rev-vdW-DF2 gives BaMgSi (100) [#129] (6.9 Å thick film) a near-Fermi-level density of states (DOS, window half-width ≈ 0.2 eV) of 0.418 states/eV per atom.